| compound | case | functional | remark | quadrupole coupling C_Q of ⁶⁷Zn [MHz] |
|---|---|---|---|---|
| low-density amorphous InGaZnO4 (5.24 g/cm³) | Zn atom (bonded to 5 O at 1.99 to 2.19 Å) (the higher in coupling of 2 such), defect-free, quenched sample 5 | r²SCAN with semicore states | such values missed their lab check; a learned potential made the glass | 19.9 |